Simulation summary

Within LDA, the (11-20) surface of RbGaPH in P3m1 (3.9 Å slab) is found to have an E_vac − E_VBM of 3.3 eV.

The (010) surface of Cs2SrSn2Se4 in C2/m (4.2 Å slab) was studied in HSE06 (remark: doubtful: the cells may differ in a second way, such as a distortion that only some of them made, so their differences needn't come from the stated change), where its E_vac − E_VBM equals 4.6 eV.

Within HSE06, the (110) surface of Sr2RuH6 in Fm-3m (10.6 Å slab) is found to have an E_vac − E_VBM of 4.7 eV.

Within LDA, a nanosheet of Hf3Zr2S2Se8 in Cm (thickness of 2 layers) is found to have an E_vac − E_VBM of 5.9 eV.